{"formula": "CaTa2Si4O14", "sg": "Pmc21", "xc": "r2SCAN meta-GGA", "density ρ [g/cc]": 4.14, "formation energy with respect to competing phases [meV atom⁻¹]": 47, "cohesive energy E_c [eV per atom]": 6.73}
{"formula": "Na2Sr5LaPt2", "sg": "C2", "case": "no spin", "xc": "r2SCAN meta-GGA", "density ρ [g/cc]": 3.93, "cohesive energy E_c [eV per atom]": 3.02, "density of states at the Fermi level [per eV per atom]": 0.528}
{"formula": "tetragonal In2CuPSe2", "sg": "I-4m2", "xc": "r2SCAN meta-GGA", "density ρ [g/cc]": 5.34, "formation energy with respect to competing phases [meV atom⁻¹]": 8, "cohesive energy E_c [eV per atom]": 3.35}
{"formula": "PbSnS2", "sg": "P21/c", "xc": "r²SCAN+rVV10", "density ρ [g/cc]": 6.39, "formation energy with respect to competing phases [meV atom⁻¹]": 10, "cohesive energy E_c [eV per atom]": 3.77, "expt.": "PbSnS2 (teallite, Pnma): density 6.36 g/cm³ (measured specific gravity)"}
{"formula": "monoclinic intermetallic Ni2RhIr2", "sg": "C2/m", "xc": "r2SCAN meta-GGA", "density ρ [g/cc]": 15.79, "formation energy with respect to competing phases [meV atom⁻¹]": 32, "cohesive energy E_c [eV per atom]": 5.79, "density of states at the Fermi level [per eV per atom]": 1.09}
{"formula": "orthorhombic intermetallic Hf2TiPt3Zn3", "sg": "Cmcm", "xc": "r2SCAN meta-GGA", "density ρ [g/cc]": 13.25, "formation energy with respect to competing phases [meV atom⁻¹]": 11, "cohesive energy E_c [eV per atom]": 5.17, "density of states at the Fermi level [per eV per atom]": 0.42}
{"formula": "rhombohedral intermetallic Sc2Tc3Ni", "sg": "R-3m", "xc": "r2SCAN meta-GGA", "density ρ [g/cc]": 7.66, "cohesive energy E_c [eV per atom]": 5.60, "density of states at the Fermi level [per eV per atom]": 0.818}
{"formula": "tetragonal copper magnesium oxide CuMg3O4", "sg": "I41/acd", "xc": "r²SCAN+U+rVV10", "density ρ [g/cc]": 4.48, "formation energy with respect to competing phases [meV atom⁻¹]": 22}
{"formula": "monoclinic platinum hafnium oxide PtHfO4", "sg": "P2/m", "xc": "r2SCAN meta-GGA", "density ρ [g/cc]": 8.89, "formation energy with respect to competing phases [meV atom⁻¹]": 113, "cohesive energy E_c [eV per atom]": 6.00}
{"formula": "monoclinic Hf2Pb3O9F2", "sg": "C2/c", "xc": "r²SCAN+rVV10", "density ρ [g/cc]": 8.91, "formation energy with respect to competing phases [meV atom⁻¹]": 68, "cohesive energy E_c [eV per atom]": 5.40}
{"formula": "monoclinic TbBO3", "sg": "C2/c", "xc": "r2SCAN meta-GGA", "density ρ [g/cc]": 6.57, "formation energy with respect to competing phases [meV atom⁻¹]": -83}
{"formula": "Mn3As", "sg": "I-4", "xc": "r2SCAN meta-GGA", "density ρ [g/cc]": 6.55, "formation energy with respect to competing phases [meV atom⁻¹]": 50, "cohesive energy E_c [eV per atom]": 3.36, "density of states at the Fermi level [per eV per atom]": 0.54}
{"formula": "tetragonal palladium cadmium sulfide Pd5CdS", "sg": "P4/mmm", "xc": "r2SCAN meta-GGA", "density ρ [g/cc]": 10.25, "formation energy with respect to competing phases [meV atom⁻¹]": -15, "cohesive energy E_c [eV per atom]": 3.84, "density of states at the Fermi level [per eV per atom]": 0.34}
{"formula": "cubic intermetallic MnNi7", "sg": "Fm-3m", "xc": "r2SCAN meta-GGA", "density ρ [g/cc]": 8.92, "formation energy with respect to competing phases [meV atom⁻¹]": 17, "cohesive energy E_c [eV per atom]": 4.56, "density of states at the Fermi level [per eV per atom]": 0.92}
{"formula": "orthorhombic molybdenum rhenium boride MoRe5B2", "sg": "Amm2", "xc": "r2SCAN meta-GGA", "density ρ [g/cc]": 17.53, "formation energy with respect to competing phases [meV atom⁻¹]": 7, "cohesive energy E_c [eV per atom]": 7.21, "density of states at the Fermi level [per eV per atom]": 0.55}
{"formula": "tetragonal Ir4Ti3HfGeSb3", "sg": "P-42m", "xc": "r2SCAN meta-GGA", "density ρ [g/cc]": 11.00, "formation energy with respect to competing phases [meV atom⁻¹]": 43, "cohesive energy E_c [eV per atom]": 5.92, "density of states at the Fermi level [per eV per atom]": 0.71}
{"formula": "orthorhombic cesium rubidium gold oxide Cs6Rb3AuO", "sg": "Cmcm", "case": "without spin polarization", "xc": "r2SCAN meta-GGA", "density ρ [g/cc]": 2.53, "cohesive energy E_c [eV per atom]": 1.49, "density of states at the Fermi level [per eV per atom]": 0.611}
{"formula": "trigonal HgAsO3", "sg": "P-31m", "xc": "r²SCAN+rVV10", "density ρ [g/cc]": 6.91, "formation energy with respect to competing phases [meV atom⁻¹]": -8, "cohesive energy E_c [eV per atom]": 3.56}
{"formula": "cubic intermetallic Fe3Pd", "sg": "Fm-3m", "xc": "r2SCAN meta-GGA", "density ρ [g/cc]": 8.83, "cohesive energy E_c [eV per atom]": 4.51, "density of states at the Fermi level [per eV per atom]": 0.62}
{"formula": "2H-WSe2", "xc": "r²SCAN+rVV10", "density ρ [g/cc]": 9.15, "formation energy with respect to competing phases [meV atom⁻¹]": -614, "cohesive energy E_c [eV per atom]": 5.21, "expt.": "density 9 g/cm³ (hexagonal), cohesive energy 5.13 eV per atom (heats of formation)"}
{"formula": "triclinic AlGa3TeSe3", "sg": "P1", "xc": "r²SCAN+D4", "density ρ [g/cc]": 4.66, "formation energy with respect to competing phases [meV atom⁻¹]": 35}
{"formula": "Nb6NiAl", "sg": "Pm-3", "xc": "r2SCAN meta-GGA", "density ρ [g/cc]": 7.94, "formation energy with respect to competing phases [meV atom⁻¹]": 63, "density of states at the Fermi level [per eV per atom]": 1.51}
{"formula": "orthorhombic rubidium aluminum oxide Rb5AlO4", "sg": "Pbca", "xc": "r2SCAN meta-GGA", "density ρ [g/cc]": 3.89, "formation energy with respect to competing phases [meV atom⁻¹]": 7, "cohesive energy E_c [eV per atom]": 3.66}
{"formula": "cubic sodium titanium oxide NaTiO2", "sg": "Fd-3m", "xc": "r2SCAN meta-GGA", "density ρ [g/cc]": 4.04, "formation energy with respect to competing phases [meV atom⁻¹]": 32, "cohesive energy E_c [eV per atom]": 5.53}
{"formula": "monoclinic copper magnesium titanium oxide Cu2MgTiO4", "sg": "C2/m", "xc": "r²SCAN+U", "density ρ [g/cc]": 4.80, "formation energy with respect to competing phases [meV atom⁻¹]": 16}
{"formula": "tetragonal nickel beryllium silicide Ni4Be2Si", "sg": "I4/mmm", "xc": "r2SCAN meta-GGA", "density ρ [g/cc]": 6.98, "formation energy with respect to competing phases [meV atom⁻¹]": 130, "cohesive energy E_c [eV per atom]": 4.77, "density of states at the Fermi level [per eV per atom]": 0.39}
{"formula": "trigonal neodymium aluminum carbide NdAl2C2", "sg": "P-3m1", "xc": "r2SCAN meta-GGA", "density ρ [g/cc]": 5.42, "formation energy with respect to competing phases [meV atom⁻¹]": -20, "density of states at the Fermi level [per eV per atom]": 0.22}
{"formula": "AgCuCdSiTe4", "sg": "I-4", "xc": "r²SCAN+rVV10", "density ρ [g/cc]": 5.85, "formation energy with respect to competing phases [meV atom⁻¹]": 12, "cohesive energy E_c [eV per atom]": 3.13}
{"formula": "trigonal calcium zinc oxide CaZn7O8", "sg": "P3m1", "xc": "r2SCAN meta-GGA", "density ρ [g/cc]": 5.24, "formation energy with respect to competing phases [meV atom⁻¹]": 39, "cohesive energy E_c [eV per atom]": 3.99}
{"formula": "c-BN", "xc": "r2SCAN meta-GGA", "density ρ [g/cc]": 3.50, "cohesive energy E_c [eV per atom]": 6.81, "expt.": "density 3.48 g/cm³ (cubic, zincblende, theoretical density), cohesive energy 6.8 eV per atom (zincblende)"}
{"formula": "hexagonal intermetallic ErHg3", "sg": "P63/mmc", "xc": "r2SCAN meta-GGA", "density ρ [g/cc]": 14.00, "formation energy with respect to competing phases [meV atom⁻¹]": -41, "density of states at the Fermi level [per eV per atom]": 0.44}
{"formula": "rhombohedral GeSb2Te", "sg": "R3m", "xc": "r²SCAN+rVV10", "density ρ [g/cc]": 6.19, "formation energy with respect to competing phases [meV atom⁻¹]": 39, "cohesive energy E_c [eV per atom]": 3.05}